DFT results

O-covered Ir(111) (0.25 ML, fcc sites, 2×2), surface Ir atom (bonded to 9 Ir, and to C of the adsorbate; 1.1 Å below the adsorbate-free surface's top heavy atom) beside intact adsorbed hexafluorobutadiene, at a coverage of 0.98/nm² | r2SCAN+rVV10 (remark: at best metastable, as a reacted form is lower; a bond of the surface opens) | d$_{min}$(Ir–Ir): 2.70 Å | longest Ir–Ir bond length: 2.78 Å | Ir–C(ads) bond length: 2.07 Å
MoP in P$\bar{6}$m2, freestanding 0.84-nm-thick (10$\bar{1}$0)-oriented thin film, 6 atomic layers thick, inequivalent surfaces, P-terminated top covered by an ordered chlorine overlayer at 9.7 atoms nm⁻² | RPBE on rescaled r2SCAN geometries (remark: not checked against measurements; the adsorbed atoms are so close that they probably repel and overlap) | energy of adsorption per chlorine atom from 1/2 Cl$_{2}$, negative when bound, neglecting zero-point vibrations: -0.84 eV
GaAs(110), with one OH on each top Ga and one H on each top As, etch step *Ga + *OH + HI(g) → *Ga-I + H2O(g) (HI turning OH into H2O), 1.35 nm² cell | transition-state theory on HSE06-D3(BJ)//r2SCAN+rVV10 (remark: not checked against measurements; a higher saddle may lie on the way; the saddle covers only a later part of the step; the surface is metastable, as it has a lower form) | log10 of the rate constant for crossing the barrier from the initial state, in s⁻¹, at 25 °C: 10.6 | log10 of the rate constant for crossing the barrier from the initial state, in s⁻¹, at 250 °C: 11.2 | log10 of the rate constant for crossing the barrier from the initial state, in s⁻¹, at 600 °C: 11.6
breaking of the Si-O bond in a cluster model of SiO$_{2}$, Si(OH)$_{2}$F-OSi(OH)$_{3}$, on reaction with H$_{2}$SO$_{4}$ in the aqueous phase, with 3 extra water molecules treated explicitly, 1 mol L⁻¹ preassembled etchant, via an associative pathway | LC-ωPBE-D3(BJ)/SMD//B3LYP-D4 (remark: this method missed its lab check) | ΔG‡(25 °C, largest rise from reactants or any earlier minimum): 73.3 kJ mol⁻¹ | log10 k (Eyring, per bond, k in s⁻¹, 25 °C, 1 M preassociated etchant): 0.0
single adatom of H on a one-layer-thick MoS$_{2}$ sheet | transition-state theory on r2SCAN+rVV10 (remark: this method missed its lab check on barriers; a lower route may have been missed) | hopping rate per path in the easiest direction at 25 °C: 8.1e+07 s⁻¹ | hopping rate per path in the easiest direction at 100 °C: 9.3e+08 s⁻¹ | hopping rate per path in the easiest direction at 250 °C: 1.6e+10 s⁻¹ | hopping rate per path in the easiest direction at 400 °C: 8e+10 s⁻¹
an interstitial O2 molecule in amorphous Ga-Zn oxide (Ga:Zn = 1:5), at a site beside a void where it rests at charge 0 as a triplet O2 molecule, with O bonded to Zn at 2.49 Å, and O bonded to no metal, Fermi level at the conduction band minimum, against O2 gas | HISS (remark: a learned potential made the glass; not checked against measurements, and a related check on crystals missed; without dispersion; one site in one model) | E$_{f}$ (q = 0): 0.42 eV | E$_{f}$ (q = -1): -0.59 eV | E$_{f}$ (q = -2): -1.55 eV
wurtzite GaN, In–vacancy complex ($\mathrm{In_{Ga}}$–$\mathrm{V_{N}}$), spin-polarized, total moment 0 μB at charge state +3 and 1 μB at charge state +2 | r²SCAN (remark: one charge would lose its carrier to a band; such barriers missed their lab check, and real ones can be far lower) | classical barrier to hole trapping by the defect in charge state +2, from configuration-coordinate curves: 0.54 eV
amorphous SiO2 with 4.1 Si-CH3 per nm², surface O atom (bonded to Si, and to Zr of the adsorbate; 0.5 Å below the adsorbate-free surface's top heavy atom) beside reacted ZrCl4 (split into Cl3Zr (on O) and Cl (on Si)), coverage 0.69 per nm² | r2SCAN on r2SCAN+rVV10 geometries (remark: one small patch, and a learned potential made the glass; other products may be lower) | Bader atomic charge q(O) in the electronic ground state: -1.40 e | net Bader charge of the core-ionized oxygen atom, core-hole charge included: -0.83 e
a 4-atom Cu cluster on β-Si3N4(10-10) with 4.5 NH2 and 4.5 NH per nm², lowest flat-lying form | r2SCAN+rVV10 (remark: may include a change of the surface itself) | min. d(Cu–Cu), intracluster: 2.34 Å | d$_{min}$ to surface N: 2.05 Å | sum of the Bader charges of the cluster atoms: -0.06 e | net spin magnetization of the cluster by Hirshfeld partitioning: 0.0 μB | binding energy of the cluster to the surface, relative to the free cluster in the same frozen geometry (positive if bound): 3.49 eV
bare amorphous HfO2, ligand transfer O* + SiF4 → O-SiF3* + F*, which hands F to a top Hf atom (originally bonded to 5 O), 1.19 nm² cell | ωB97M-V//r2SCAN+rVV10 (remark: not checked against measurements; a ligand has nearly transferred in the adsorbed state; one patch of a glass that a learned potential made) | ΔE$_{ads}$ before reaction (negative if bound): -2.49 eV
Rh⁺ production in the gas phase through e⁻ + RhF → Rh⁺ + F + 2e⁻ | PBE0-D3(BJ)//ωB97X-D3(BJ) (remark: not checked against measurements; an atom's spin-orbit lowering may be too small) | thermodynamic threshold energy at 0 K: 11.37 eV
Ag in Fm$\bar{3}$m, freestanding 1.9-nm-thick (111)-oriented thin film, 8 ML, T = 300 K, I ∥ [1$\bar{2}$1] | r²SCAN (remark: not checked against measurements) | Sharvin conductance per unit width: 20.7 G₀/nm | G$_{ballistic}$/A: 0.847 ×10¹⁵ S/m² | Sharvin conductance per unit area relative to the bulk value: 0.976 | σ/σ$_{bulk}$ in the constant relaxation time approximation with τ = τ$_{bulk}$: 0.952
AlN in P6$_{3}$mc, ordered alloy formed by replacing 1 out of every 8 Al atoms with Ge, hexagonal wurtzite, P3m1-symmetric Al$_{7}$GeN$_{8}$ cell with no net charge, shear deformation in the (10$\bar{1}$0)[$\bar{1}$2$\bar{1}$0] system, otherwise stress-free | RPBE | shear stress based on instantaneous area at a shear strain γ of 21%: 15.3 GPa | shear stress based on instantaneous area at a shear strain γ of 24.5%: 16.1 GPa | shear stress based on instantaneous area at a shear strain γ of 28%: 15.9 GPa
SrCu2Ga in R-3m, r2SCAN structure | GGA-PBEsol | ⟨v$_{F}$⟩: 8.29 ×10⁵ m/s
interstitial H in amorphous In-Ga-Zn oxide (In:Ga:Zn = 2:3:1), 174-atom sample no. 6 | DD-PBE0 (remark: a learned potential made the glass; the activation energy is too high, to judge by measurements) | long-range migration enthalpy E$_{m}$ from the ground-state site, q = +1: 1.50 eV
As + Tc system (two neutral atoms in free space), CM-frame energies, classical scattering off the repulsive wall of the lowest electronic state found | scalar-relativistic CCSD(T) (remark: not checked against measurements; less sure, as one determinant describes the pair poorly) | transport cross-section σ$_{tr}$ at E = 100 eV: 4.44 Å² | transport cross-section σ$_{tr}$ at E = 300 eV: 2.81 Å² | transport cross-section σ$_{tr}$ at E = 1000 eV: 1.51 Å² | transport cross-section σ$_{tr}$ at E = 3000 eV: 0.810 Å²
LuB$_{4}$ in P4/mbm, cell and coordinates from the r²SCAN meta-GGA | r²SCAN | (ρ₀λ)_a, constant mean free path: 40.6 ×10⁻¹⁶ Ω m² | (ρ₀λ)_c, constant mean free path: 18.1 ×10⁻¹⁶ Ω m² | ρ×λ figure of merit (constant mean free path, from the isotropic average of the conductivity tensor): 28.7 ×10⁻¹⁶ Ω m²
CO$_{2}$_ad → CO_ad + O_ad on Al-terminated γ-TiAl (110) | harmonic transition-state theory on r2SCAN+rVV10//rev-vdW-DF2 (remark: the same calculation in rev-vdW-DF2 missed its lab check on barriers; the slab's lower magnetic state isn't used) | log10(k$_{f}$/s⁻¹) at 200 °C: 12.7 | log10(k$_{f}$/s⁻¹) at 300 °C: 12.8 | log10(k$_{f}$/s⁻¹) at 400 °C: 12.9 | log10 k$_{b}$ (s⁻¹ per site, unit coverages) at 300 °C: -3.3 | reactive sticking coefficient at 300 °C (log10): 0.0
Co(0001) (clean surface), Si atom (in H5NSi3; bonded to H and N, and to 3 Co of the surface) of reacted trisilylamine (split into H8NSi3 (on Co) and H (on Co)), at a coverage of 1.19/nm² | RPBE ΔSCF on r2SCAN+rVV10 geometries (remark: its lab check passed, but had no case like this; other products may be lower) | Si 2p3/2 core-electron binding energy (CEBE) from E$_{F}$ on a scale anchored to one measured line: 100.41 eV
reaction cyclo[C(CH3)(SiH)CHCHCHCH]* → (MeCp)* + SiH* on Sc/Si-terminated ScSi(010) (axes c < a < b) | rev-vdW-DF2 | r(C···Si) of the scissile bond in the transition structure: 2.16 Å | transition-state imaginary-mode wavenumber with immobile slab atoms, sign dropped: 48 cm^-1 | net atomic Bader charges summed over the adsorbate in the transition state: -1.10 e | ZPE difference between transition state and initial state: -0.01 eV
am-InGaZnO$_{4}$, Zn atom (bonded to 5 O; 2.72 Å from the defect) at interstitial H (charge +1; as a hydroxyl; nearest metals Ga at 2.4 Å, Ga at 2.5 Å, Zn at 2.7 Å, Ga at 3.0 Å and Ga at 3.1 Å) | HSE06 on r2SCAN geometries (remark: such values missed their lab check; a learned potential made the glass) | nuclear quadrupole coupling constant C_Q of ⁶⁷Zn: 11.4 MHz
gaseous BOBr, name: bromooxoboron | PBE0-D3(BJ)//ωB97X-D3(BJ) (remark: not checked against measurements) | vertical IE: 11.94 eV | adiabatic IE: 11.86 eV | AEA: 0.51 eV | vertical detachment energy of the anion: 2.30 eV
non-defective Al–O bond near the a-Al$_{2}$O$_{3}$/In$_{2}$O$_{3}$(001) (bixbyite) interface, 0.4 Å into the amorphous Al2O3 from interface 1, total charge 0, reaction: Al-O + H2 → Al-H + H-O | RPBE + transition-state theory with a kT/h prefactor (remark: one path at one site in one model; the bonds that change differ from those named; not checked against measurements) | log10 of the forward rate constant (s⁻¹) from the ZPE-corrected barrier at 125 °C: -0.8 | log10 of the forward rate constant (s⁻¹) from the ZPE-corrected barrier at 400 °C: 5.1
threefold-coordinated Si atom with one dangling bond and three O neighbours, near the interface between SiO$_{2}$ and Si$_{0.75}$Ge$_{0.25}$(001) strained to the Si lattice, 3.6 Å into the amorphous SiO2 from interface 2, total charge 0, reaction: Si-H + HF → Si-F + H2 | RPBE + transition-state theory with a kT/h prefactor (remark: one path at one site in one model; the products have a lower arrangement; not checked against measurements) | log10(k$_{rev}$/s⁻¹) with zero-point energy correction at 125 °C: -18.2 | log10(k$_{rev}$/s⁻¹) with zero-point energy correction at 400 °C: -5.3
water-induced silicon–nitrogen bond rupture in a cluster model of polysilazane or hydrogen-rich nitride, SiH(NH$_{2}$)$_{2}$-NHSiH$_{3}$, in aqueous media, in neat water with 3 additional explicit waters, associative route | PBE0-D3(BJ)/SMD//B3LYP-D4 (remark: this method missed its lab check; the change with temperature is unreliable; ωB97M-V's Si-N barriers are far below those from measured etch rates) | log₁₀(k$_{TST}$/s⁻¹) per bond (pure H₂O, 80 °C): 1.6 | log₁₀(k$_{TST}$/s⁻¹) per bond (pure H₂O, 160 °C): 2.2
gas-phase ion-pair formation e⁻ + ZrF4(NHMe2) → ZrF3(NHMe2)⁺ + F⁻ + e⁻ | B2GP-PLYP-D3(BJ)//ωB97X-D3(BJ) (remark: not checked against measurements) | thermodynamic threshold energy at 0 K: 9.05 eV
the reaction Ni(tmeda)Cl2* → NiCl2* + tmeda* on Si-terminated NiSi2(111), tmeda: tetramethylethylenediamine | RPBE//rev-vdW-DF2 (remark: may be bound too weakly, as this method favours another spin; the path may rise further; a lower path, on which other bonds change too, may exist; it probably has a faster way to split; only an estimate, as no saddle converged) | E$_{a}$ from the adsorbed reactant: 0.56 eV | transition-state energy referenced to the vapour-phase reactant: 0.35 eV
NEt3 adsorbed on bare Mo(110), molecular adsorption, coverage 0.89 nm⁻² | rev-vdW-DF2 | shortest bond from adsorbate N to surface Mo: 2.51 Å
amorphous InGaZnO_x (In/Ga/Zn molar ratio 3/1/2), O atom (bonded to 3 In and 1 Zn at 2.01 to 2.34 Å), no defects, quench #1 | r2SCAN with semicore states (remark: such values missed their lab check; a learned potential made the glass) | electric quadrupole coupling constant C_Q of the O-17 nucleus: 2.98 MHz
short-circuited metal-insulator-metal stack (metal: Al(111), insulator: wurtzite Al$_{0.67}$Sc$_{0.33}$N(0001)), 8 cation planes thick, ordered alloy with zigzag chains of the rarer cation, fcc Al strained to fit the film, abrupt single-domain model, with 1/3 H added for each outermost cation at its top interface, polarized away from the top interface, planes counted from the interface that the polarization points away from | r2SCAN+rVV10 (remark: not checked against measurements; an electrode reconstructed) | N(E$_{F}$) in cation plane 7: 0.010 per eV per cation | N(E$_{F}$) in cation plane 8: 0.065 per eV per cation
free film of brookite (Pbca) TiO2, with water at a chemical potential of -1.0 eV from a free molecule's energy at 0 K, from bulk and surface energies alone | r2SCAN on r2SCAN+rVV10 geometries (remark: the same calculation in r2SCAN+rVV10 missed its lab check; probably wrong, as the bulk phases come out in the wrong order) | thickness above which it is more stable than the rutile (P42/mnm) phase (at that phase's density): 4.1 nm
amorphous InGaO_x (In/Ga = 1/5), O atom (bonded to 1 In and 2 Ga; 3.22 Å from the defect) at an O vacancy (charge 0; the missing O was bonded to 1 In and 2 Ga; nearest metals In at 1.5 Å, Ga at 1.8 Å, Ga at 2.5 Å, Ga at 3.4 Å and Ga at 3.7 Å) | HSE06 on r2SCAN geometries (remark: such values missed their lab check; a learned potential made the glass) | electric quadrupole coupling constant C_Q of the O-17 nucleus: 4.91 MHz